Calculated properties

Formula; Symmetry; Functional; Remark; Magnetic moment [μ_B/atom]
TiW4As4; I4/m, no. 87; r2SCAN; -; 0.00
LaCoSi; P4/nmm, no. 129; PBEsol; the magnetic order is undecided; 0.09
V2Au6AlC; P2/m, no. 10; r2SCAN; -; 0.00
CuGeS2; C2/m, no. 12; r2SCAN; -; 0.00
LaRuGe; P4/nmm; r2SCAN; -; 0.00
Sr3La4Cu7O21; R3, no. 146; r2SCAN; -; 0.00
ScAlAs2; I-42d, no. 122; HSE06+D3; -; 0.00
SrSI; P2_1/c, no. 14; rev-vdW-DF2; -; 0.00
CsBi3F10; Fm-3m; r2SCAN; -; 0.00
CaLaTa2N4; P2/m, no. 10; PBE; -; 0.00
AcCuGe; P63/mmc; r2SCAN; -; 0.00
Ca2BiF; P21/c; r2SCAN+rVV10; -; 0.00
TbTe; Fm-3m, no. 225; r2SCAN; 4f moments left out; 0.00
hcp Os; -; PBE; -; 0.00
CaAl2O(BO3)2; R-3c, no. 167; r2SCAN; -; 0.00
Ca2O(OH)2; P-3m1; r2SCAN; -; 0.00
LaScCu2; P4/mmm, no. 123; r2SCAN; -; 0.00
CsRbPtGe; Ama2; r2SCAN+rVV10; -; 0.00
Gd3SnC; Pm-3m, no. 221; r2SCAN; -; 4.37
CaLu2O4; Fd-3m, no. 227; r2SCAN; -; 0.00
HgNbS2; P-6m2, no. 187; PBE; -; 0.00
ordered NaMg0.75Zn0.25H3; P-1, no. 2; r2SCAN; -; 0.00
KCu2O4; Cmmm; r2SCAN; -; 0.14
BaAgGe; P63/mmc; PBE; -; 0.00